Calculated properties

Compound, Symmetry, System, Functional, Remark, Result
Cu4SrP2, R-3m, in the BaCu4P2 lattice, MACE-MPA-0 (machine-learned potential), -, frequency of the lowest Γ-point optical mode (negative values denote imaginary frequencies) 66.53 cm^-1
BeNaN, Cmce, -, DFT (PBEsol), doubtful: two programs disagree under PBEsol, frequency of the lowest Γ-point optical mode (negative values denote imaginary frequencies) 91.35 cm^-1
BiSb3SeTe5, Pm, -, PET-OMat-S+D3(BJ) (machine-learned potential), -, frequency of the lowest Γ-point optical mode (negative values denote imaginary frequencies) 41.75 cm^-1
PdRb2Cl4, P4/mmm, -, DFT (PBEsol), -, frequency of the lowest Γ-point optical mode (negative values denote imaginary frequencies) 68.40 cm^-1; orientation-averaged phonon thermal conductivity at room temperature 0.603 W/(m·K); lattice contribution to the thermal conductivity normal to the c axis at room temperature 0.587 W/(m·K); c-axis κ_lat at room temperature 0.633 W/(m·K); lattice thermal conductivity (κxx + κyy + κzz)/3 at room temperature with one isotope per element 0.603 W/(m·K)
BN, P-6m2, "uniaxial ε_[0001] = +1.5%, ε⊥ = 0", vdW-DF-cx, -, frequency of the lowest Γ-point optical mode (negative values denote imaginary frequencies) 65.57 cm^-1
BiIn2SbS6, Pmn2_1, under biaxial strain of +1.5% in the (100) plane, MACE-MPA-0 (machine-learned potential), -, frequency of the lowest Γ-point optical mode (negative values denote imaginary frequencies) 11.85 cm^-1
Fe2Si, P-3m1, under biaxial strain of +0.5% in the (0001) plane, DFT (PBEsol), -, frequency of the lowest Γ-point optical mode (negative values denote imaginary frequencies) 220.8 cm^-1
HgPdTl2Br6, C2/m, -, DFT (PBEsol), -, frequency of the lowest Γ-point optical mode (negative values denote imaginary frequencies) 20.21 cm^-1; mean electronic dielectric constant ε∞ 5.908; mean long-wavelength refractive index 2.431